{"compound": "low quartz (silicon dioxide)", "system": "point defect Cd_{Si}, charge +1, spin 3/2, about C1 symmetry, nucleus: Si with 4 O at 1.59 to 1.66 Å, 3.78 Å from the atom with the most spin", "method": "r²SCAN on HSE06 geometries", "remark": "a lower, rearranged state exists; the isotropic part lacks core polarization", "isotropic ²⁹Si hyperfine coupling a [MHz]": 11.4, "axial ²⁹Si hyperfine coupling b (A∥ = a + 2b) [MHz]": -0.39}
{"compound": "4H-SiC", "space_group": "P63mc", "system": "As on Si's site next to Cl on C's site, 4H polytype, charge +1, spin 1/2, on the hexagonal site of C and the hexagonal site of Si, about Cs symmetry, nucleus: Si with 4 C at 1.88 to 1.90 Å, 2.65 Å from the atom with the most spin, mean of 2 alike", "method": "PBEsol on HSE06 geometries", "remark": "the isotropic part lacks core polarization", "isotropic ²⁹Si hyperfine coupling a [MHz]": -27.8, "axial ²⁹Si hyperfine coupling b (A∥ = a + 2b) [MHz]": -1.17}
{"compound": "β-silicon nitride", "system": "point defect Se_{N}, charge +2, spin 1/2, on the N site with 3 Si at a mean 1.73 Å, about C3h symmetry, nucleus: Si with 4 N at 1.72 to 1.74 Å, 4.4 Å from the atom with the most spin, mean of 6 alike", "method": "r²SCAN on HSE06 geometries", "remark": "the isotropic part lacks core polarization", "isotropic ²⁹Si hyperfine coupling a [MHz]": 0.52, "axial ²⁹Si hyperfine coupling b (A∥ = a + 2b) [MHz]": -0.12}
{"compound": "silicon", "system": "point defect Re_{i}, charge 0, spin 1/2, about D2 symmetry, nucleus: Si with 4 Si at 2.35 to 2.36 Å, 4.5 Å from the atom with the most spin, mean of 4 alike, the higher in axial coupling's size of 2 such", "method": "r²SCAN on HSE06 geometries", "remark": "the isotropic part lacks core polarization", "isotropic ²⁹Si hyperfine coupling a [MHz]": -24.7, "axial ²⁹Si hyperfine coupling b (A∥ = a + 2b) [MHz]": -0.71}
{"compound": "Si2N2O", "space_group": "Cmc21", "system": "N on O's site next to N on O's site, charge +1, spin 1/2, about Cs symmetry, nucleus: Si with 4 N at 1.69 to 1.84 Å, 1.84 Å from the atom with the most spin, mean of 2 alike", "method": "PBEsol on HSE06 geometries", "remark": "the isotropic part lacks core polarization", "isotropic ²⁹Si hyperfine coupling a [MHz]": 12.6, "axial ²⁹Si hyperfine coupling b (A∥ = a + 2b) [MHz]": 0.52}
{"compound": "zinc-blende Si0.5Ge0.5", "system": "point defect Ir_{Si}, an ordered alloy, charge 0, spin 1/2, about C3v symmetry, nucleus: Si with 4 Ge at 2.40 Å, 6.9 Å from the atom with the most spin, mean of 3 alike", "method": "DD-PBE0 on HSE06 geometries", "remark": "the isotropic part lacks core polarization", "isotropic ²⁹Si hyperfine coupling a [MHz]": -3.33, "axial ²⁹Si hyperfine coupling b (A∥ = a + 2b) [MHz]": -0.47}
{"compound": "zircon (ZrSiO4)", "system": "Al_{Si}–Y_{Zr} pair, charge -1, spin 1/2, about Cs symmetry, nucleus: Si with 4 O at 1.62 to 1.63 Å, 3.51 Å from the atom with the most spin, mean of 2 alike", "method": "PBEsol on HSE06 geometries", "remark": "the isotropic part lacks core polarization", "isotropic ²⁹Si hyperfine coupling a [MHz]": 1.95, "axial ²⁹Si hyperfine coupling b (A∥ = a + 2b) [MHz]": -0.20}
{"compound": "hafnon (hafnium orthosilicate)", "system": "La_{Hf}–Vac_{O} pair, charge +2, spin 1/2, about C1 symmetry, nucleus: Si with 4 O at 1.60 to 1.65 Å, 1.65 Å from the atom with the most spin", "method": "r²SCAN on HSE06 geometries", "remark": "the defect's images may have set the spin's place; the isotropic part lacks core polarization", "isotropic ²⁹Si hyperfine coupling a [MHz]": 24.7, "axial ²⁹Si hyperfine coupling b (A∥ = a + 2b) [MHz]": -0.64}